DFT results

formula; space group; case; theory; remark; result
hexagonal NbSi2; No. 180; Si_i; PBEsol; not checked against measurements; effective formation energy (stoichiometric crystal at 300 °C) 3.40 eV
gaseous methyltrioxorhenium (ReO3Me); -; C atom (bonded to 3 H and Re), isolated molecule; r²SCAN+rVV10; -; "bond length C-H 1.09 Å; bond length C-Re 2.07 Å"
F⁻-induced Si–Si bond scission in the silicon model cluster Si(SiH3)2(OH)–SiH3 in water; -; 6 further explicit waters, etchant at 1 mol/L, associative path; PBE0-D3(BJ)/SMD//B3LYP-D4; "this method missed its lab check; no saddle was found, so a constrained structure stands in for it"; Gibbs energy of the second transition state relative to the separated reactants (Si-Si breaks, 25 °C) 69.6 kJ/mol
orthorhombic CdPt2Ca2; No. 71; r2SCAN structure, axes a < b < c; HSE06 + Boltzmann transport with a constant mean free path; the same calculation in r2SCAN missed its lab check; "apparent carrier density from the size of the mean Hall coefficient at 295 K 4.12 ×10²² cm⁻³; Hall mobility at 295 K per nm of mean free path 1.04 cm²/(V s)"
bare m-ZrO2(-111) surface; -; ligand transfer O* + SOCl2 → O-SOCl* + Cl*, which hands Cl to a top Zr atom (originally bonded to 6 O), 1.33 nm² cell; r²SCAN+rVV10; the ligand ends on another atom; "length of the new Cl-Zr bond in the product 3.14 Å; length of the new S-O bond in the product 1.52 Å"
cyclic CH2CH2CH2CH2CH2CH2CH2CH2 adsorbed on the Ru(0001) surface; -; -; r²SCAN+rVV10//rev-vdW-DF2; the same calculation in rev-vdW-DF2 missed its lab check; "adsorption energy (negative if bound) -1.12 eV; formation energy (against CH4(g) and H2(g)) 5.07 eV"
amorphous Al2O3 with 7.2 OH per nm²; -; etch step *Al + *OH + HF(g) + HF(g) → *Al-F + HF(g) + H2O(g) (HF turning OH into H2O, with a second HF as the proton's relay), 1.11 nm² cell; transition-state theory on r²SCAN+rVV10; "not checked against measurements; one patch of a glass that a learned potential made; other bonds change too; the products lie above the transition state; the surface is metastable, as it has a lower form"; "log10 of the rate constant of crossing the barrier in s⁻¹ (from the adsorbed state, 25 °C) 6.1; log10 of the rate constant of crossing the barrier in s⁻¹ (from the adsorbed state, 250 °C) 9.0; log10 of the rate constant of crossing the barrier in s⁻¹ (from the adsorbed state, 600 °C) 10.5"
gas-phase reaction Sn(NH2)2(NMe2)2 → Sn(NH2)(NMe2)2 + NH2; -; -; a collision-limit estimate on CCSD(T)//PBE0-D3(BJ); not checked against measurements; "log10 of an upper bound on the high-pressure rate constant in s⁻¹ (200 °C) -14.3; log10 of an upper bound on the high-pressure rate constant in s⁻¹ (300 °C) -8.5; log10 of an upper bound on the high-pressure rate constant in s⁻¹ (400 °C) -4.5"
low-density amorphous InGaZnO4 (4.75 g/cm³); -; "Zn atom (neighbours O at 1.89, 1.94 and 2.16 Å; H at 1.82 Å; nearest metal Zn at 2.83 Å; 1.82 Å from the defect) at an O vacancy holding two H (charge 0; as two H on metals; the missing O was bonded to 1 In and 3 Zn; nearest metals Zn at 1.9 Å, In at 2.0 Å, Zn at 2.1 Å, Zn at 2.9 Å and Zn at 3.1 Å)"; LAK on r²SCAN geometries; "such values missed their lab check; a learned potential made the glass"; "quadrupole coupling C_Q of ⁶⁷Zn -29.8 MHz; field-gradient asymmetry η 0.51"
gas-phase silylation Rh(EtCp)(chd) + SiH4 → Rh(SiH3)(chd) + EtCpH; -; EtCpH: 1-ethylcyclopentadiene, chd: 1,3-cyclohexadiene; PBE0-D3(BJ)//ωB97X-D3(BJ); "not checked against measurements; part of the path wasn't followed, so the barrier may be higher"; transition-state enthalpy at 298 K (relative to the separated reactants, singlet path, step 2 of 2) 61.7 kJ/mol
atomic H adsorbed on bare NiSi(010), in the setting Pnma, whose b is the shortest axis; -; coverage 0.89 per nm²; vdW-DF2; "not checked against measurements; the thin slab distorts; the surface is metastable, as it has a lower form"; "adsorption energy (negative if bound) -2.87 eV; adsorption energy (against half a free H2 molecule) -0.42 eV"
gaseous CF2I2; -; name: difluorodiiodomethane; ωB97M-V without VV10//ωB97X-D3(BJ); not checked against measurements; mean static electronic polarizability 12.5 Å³
4H-SiC(0001), with one H on each top Si atom, after adsorbing 2.0 HF per nm²; -; 0.98 nm² cell; r²SCAN+rVV10; "a rebuilt layer, which a real surface needn't reach; on the hexagonally stacked one of this polytype's two terraces; this method missed its lab check on level shifts"; "highest occupied level of the slab's upper half (relative to vacuum) -6.65 eV; lowest unoccupied level of the slab's upper half (relative to vacuum) -3.58 eV"
gas-phase conversion of TaBr5 to Ta(CH3O)Br4 via protonolysis by CH3OH with release of HBr; -; -; ωB97M-V//ωB97X-D3(BJ); this method missed its lab check on transition metals' reaction enthalpies; "reaction enthalpy at 298 K -47.9 kJ/mol; Gibbs energy of reaction at 100 °C and 1 bar -49.7 kJ/mol; Gibbs energy of reaction at 200 °C and 1 bar -49.9 kJ/mol; Gibbs energy of reaction at 300 °C and 1 bar -50.2 kJ/mol; Gibbs energy of reaction at 400 °C and 1 bar -50.5 kJ/mol"
4-layer WS2 with mixed 3R/2H stacking (AbA BcB CbC AcA); -; sites lettered from the bottom, anions in capitals; LDA; not checked against measurements; "spacing between the facing atomic planes of layers 1 and 2 (from the bottom) 2.937 Å; spacing between the facing atomic planes of layers 2 and 3 (from the bottom) 2.945 Å; spacing between the facing atomic planes of layers 3 and 4 (from the bottom) 2.937 Å"
a-Ta2O5 (4.7 OH/nm²); -; "reaction [C6H5N]H* + Ru(EtCp)2 → [C6H5N]Ru(EtCp)* + EtCpH (Ru(EtCp)2 = bis(ethylcyclopentadienyl)ruthenium) at a full inhibitor layer of aniline (bound by aniline + OH* → C6H6N* + H2O; 3.9 per nm²), less one molecule per cell,, 1.27 nm² cell"; HSE06-D3(BJ)//r²SCAN+rVV10; "not checked against measurements; one patch of a glass that a learned potential made; the slab has a lower form"; "transition-state energy (relative to the separated reactants) 2.22 eV; reaction energy (from the separated reactants to the adsorbed products) 1.33 eV; reaction energy (from the separated reactants to the separated products) 2.33 eV"